BaMg2Au (Cmcm) | vdW-DF-C09 | energy of formation -0.5 eV/atom